Simulation summary

- Ba2La2CuAgO8 (space group Amm2): r2SCAN volume per atom 14.8 Å³ per atom
- rhombohedral Cu3K3P2 (space group #166), neutral K monovacancy (14-fold site), 32-atom cell, from the pure elements: PBEsol energy of formation 1.66 eV
- orthorhombic NbMo2TiSe8 (space group #25): HSE06 density of states within about 0.4 eV of the Fermi energy 0.345 states/eV per atom
- monoclinic LaO2 (space group #12): HSE06 lattice parameter along the a axis 6.799 Å, unit-cell parameter b 4.102 Å, lattice constant c 6.690 Å
- cubic SnTiSr2O6 (space group #225): r2SCAN D_calc 5.718 g/cc, ⟨dNN⟩ 2.135 Å, lattice parameter along the a axis 7.982 Å, average distance d_avg from Sr to the 12 nearest atoms 2.822 Å
- tetragonal PdLaGeP(100) surface (space group #129), 6.2 Å film: HSE06 electron work function 3.65 eV
- orthorhombic Ni5Fe(010) surface (space group #65), 5.2 Å film: LDA electron work function 4.64 eV
- monoclinic Pt3Ta2S2Se8 (space group #12), 2D slab, 1 layer: N12 density of states within about 0.2 eV of the Fermi energy 0.248 states/eV per atom
- HfZrSbAs (space group P-3m1), (11-20) surface, 9.7 Å film: PET-MAD-S 1.6 (machine-learned potential) surface energy 1.49 J/m2
- hexagonal Sn2Al3RuSc3 (space group #189), W-for-Sc substitution, 1 in 9: PBEsol density of states within about 0.4 eV of the Fermi energy 0.366 states/eV per atom
- trigonal LaCa4Sr2(11-20) surface (space group #156), 7.8 Å film: PBEsol surface energy 0.51 J/m2
- trigonal ordered In0.875Ga0.125Se0.75S0.25 (space group #156), Cd-for-In substitution (site 2 of 7), 1 in 21: r2SCAN+rVV10 (remark: doubtful: the moment doesn't fit the electron count, so bands are partly filled on this k-mesh) total magnetization of the cell 0.556 μB, largest atomic spin magnetic moment 0.057 μB
- monoclinic ordered Ba0.2Ca0.8Te0.4Se0.6 (space group #8): HSE06 volume per atom 30.8 Å³ per atom
- SrCaSi (space group F-43m): HSE12s calculated minimum direct band gap 0.835 eV
- orthorhombic ZnZr2Si (space group #38), neutral Zr monovacancy (next to 4 Si and 3 Zn), 28-atom cell: HISS density of states within about 0.4 eV of the Fermi energy 0.478 states/eV per atom
- monoclinic ordered CuTe0.5Se1.5(010) surface (space group #9), 17.1 Å film: PBEsol ionisation energy 4.67 eV